At the r²SCAN ΔSCF level, the complex formed by N incorporated on the O sublattice and Ti incorporated on the Hf sublattice (NO–TiHf) in monoclinic HfO2 (charge +3, on the O site with 3 Hf at 2.04 to 2.14 Å, atom: N with 2 O at 1.44 to 1.46 Å, 1 Ti at 1.99 Å and 2 Hf at 2.47 to 2.81 Å, part of the defect) (remark: such values missed their lab check) shows a core-level N 1s binding-energy shift (relative to N on O's site at charge -1) of 6.70 eV, an initial-state part of the N 1s shift (relative to N on O's site at charge -1) of 6.28 eV and a final-state (screening) part of the N 1s shift (relative to N on O's site at charge -1) of 0.42 eV.
At the r²SCAN ΔSCF on r²SCAN+rVV10 geometries level, an N atom (in C6H18N3Ti; bonded to 2 C and Ti; one of 3 alike) of the adsorbed product of the step O-H* + Ti(NMe2)4 → O-Ti(NMe2)3* + HNMe2 on AlN(10-10) surface with every topmost Al capped by one OH and every topmost N by one H (θ = 1.08 nm⁻²) (remark: not checked against measurements; the surface is metastable, as it has a lower form; the product may have lower forms) shows a core-level N 1s binding-energy shift (relative to N bonded to 2 C and Ti in gaseous Ti(NMe2)4) of 0.01 eV, an initial-state part of the N 1s shift (relative to N bonded to 2 C and Ti in gaseous Ti(NMe2)4) of 0.81 eV and a final-state (screening) part of the N 1s shift (relative to N bonded to 2 C and Ti in gaseous Ti(NMe2)4) of -0.80 eV.
According to PBEsol ΔSCF on r²SCAN+rVV10 geometries, an N atom (bonded to 2 H and N, and to Si of the surface) of intact adsorbed N2H4 on (101) face of alpha-cristobalite (SiO2) bearing 4.9 fluorine atoms per square nanometer (θ = 0.61 nm⁻²) (remark: not checked against measurements) has a core-level N 1s binding-energy shift (relative to N bonded to 2 H and N in gaseous N2H4) of 1.98 eV.